Computed values

Calculations on Sc2NiGe (space group P21/m) with DFT-PBEsol yield a volume per atom of 17.4 Å^3/atom.
With strained cells' stresses (r²SCAN+rVV10), we obtain for Bi2SeS2 (space group R-3m) a longitudinal modulus used as AMSET input of 62 GPa.
Calculations on ScRh3Ge2 (space group P63/mmc) with DFT (r2SCAN) yield a formation energy from the elements of -0.84 eV/atom.
Calculations on O'3-NaNiO2 (space group C2/m) with Boltzmann equation in r²SCAN+U (remark: without scattering by spins) yield a lattice thermal conductivity anisotropy κ_max/κ_min at 300 K (r2SCAN+U, BTE) of 3.62, a lowest directional κ_L at 300 K (r2SCAN+U, phonon BTE) of 8.35 W m⁻¹ K⁻¹ and an average lattice thermal conductivity at 300 K (r2SCAN+U) of 17.29 W m⁻¹ K⁻¹.
Calculations on BaIn2P2 (space group P21/m) with hybrid DFT (HSE06) yield a largest principal value of the lattice thermal conductivity tensor at 300 K (HSE06, phonon BTE) of 4.21 W m⁻¹ K⁻¹ and a HSE06 gain in phonon thermal conductivity at 300 K on removing isotope scattering of 0.4 %.
With DFT (r2SCAN), we obtain for TmPt7Sb2 (space group I4/mmm) a volume per atom of 18.3 Å^3/atom.
With r²SCAN+U with independent particles and r²SCAN+U's gap, at long wavelengths, we obtain for Ti2V4O9 (space group P-3c1) (gap: own, wavelength: 1200, thickness: 50) a static refractive index in the independent-particle approximation of 3.11 and a long-wavelength birefringence in the independent-particle approximation of 0.765.
With r²SCAN, from the Fermi surface, we obtain for Ti3W (space group P21/m) a direction-averaged plasma frequency of 3.90 eV.
Calculations on NaLa5Te8 (space group I-4) with Boltzmann equation in the hybrid HSE06 yield a HSE06 coherence fraction κ_C/(κ_P + κ_C) at 300 K of 18.32 %, a ratio of maximum to minimum directional lattice thermal conductivity at 300 K from the Boltzmann transport equation with HSE06 of 1.07, a lowest directional lattice thermal conductivity at 300 K from the Boltzmann transport equation with HSE06 of 0.94 W m⁻¹ K⁻¹, an average frequency-normalised phonon broadening at 300 K at the HSE06 level of 2.6 % and a mean phonon thermal conductivity at 300 K from Boltzmann transport with the HSE06 hybrid functional of 0.96 W m⁻¹ K⁻¹.
With hybrid DFT (HSE06), we obtain for Mg2CdO3 (space group P-3m1) a largest principal value of the lattice thermal conductivity tensor at 300 K (HSE06, phonon BTE) of 10.78 W m⁻¹ K⁻¹.
Calculations on ordered CdTe0.75Se0.25 (space group P-43m) with perturbation theory (r²SCAN) yield an electronic contribution to the dielectric constant as entered in AMSET of 7.3.
Calculations on the (112) surface of HfZnAl2 (space group Cmcm) with DFT (r2SCAN) yield a work function Φ of 4.34 eV.